DFT results

Calculations on the (110) surface of zinc-blende GaAs (F-43m) (10.1 Å film) with HSE06@PBE yield a VBM depth below vacuum of 5.28 eV. When it is measured, the ionisation energy is 5.56 eV (single crystal, (110) face, cleaved surface, photoelectric yield). With PBE+D3(BJ), we obtain for an atomically thin sheet of PtSiSe2TeS (Cm, monoclinic) (1L) (remark: doubtful) a VBM depth below vacuum of 5.72 eV. With r2SCAN+D3(BJ), we obtain for the (010) face of InGaAlP3 (Cm, monoclinic) (5.9-Å-thick slab) a VBM depth below vacuum of 5.71 eV. With PBE, we obtain for the (100) face of Cu3In2AlO6 (C2/m, monoclinic) (7.1-Å-thick slab) a VBM depth below vacuum of 5.59 eV. With LDA, we obtain for the (11-20) face of ordered Cd0.5Zn0.5Se (R3m, rhombohedral) (8.1-Å-thick slab) a VBM depth below vacuum of 5.87 eV. With PBE, we obtain for the (010) face of Al2B2N3P (Cm, monoclinic) (6.7-Å-thick slab) a VBM depth below vacuum of 4.81 eV. Calculations on the (11-20) face of ordered AlP0.4As0.6 (R3m, rhombohedral) (5.9-Å-thick slab) with PBEsol yield a VBM depth below vacuum of 5.44 eV. Calculations on an atomically thin sheet of PbI2 (P63mc, hexagonal) (1L) with RPBE+D3 yield a VBM depth below vacuum of 6.02 eV.